Simulation summary

Calculations on CH3 adsorbed on Ru(10-15) precovered with 0.6 cymene per nm² (1.69 nm² cell, cymene: p-cymene) with rev-vdW-DF2 (remark: the search may have missed a lower arrangement of the layer) yield a closest C(ads)–Ru(surf) contact of 2.13 Å and a longest C-H bond length in the adsorbate of 1.15 Å.